Computed values

bare W(110) vs. amorphous HfO2 at an F density of 6.7 nm⁻², initial uptake of tetrakis(dimethylamido)hafnium with no inhibitor, precursor supplied at 10 Pa; transition-state theory on r2SCAN+rVV10 (no better than guessing on published processes) (remark: this method missed its lab check on sticking probabilities; first steps on ideal surfaces, not a film's selectivity; one patch of a glass that a learned potential made; the slab has a lower form; this approach missed its lab check on selectivity; uptake on W(110) may be too high; uptake on fluorinated HfO2 may be too high); log10 uptake-rate selectivity of W(110) over fluorinated HfO2 at 150 °C: 0.0; log10 uptake-rate selectivity of W(110) over fluorinated HfO2 at 250 °C: 0.0; log10 uptake-rate selectivity of W(110) over fluorinated HfO2 at 350 °C: 0.0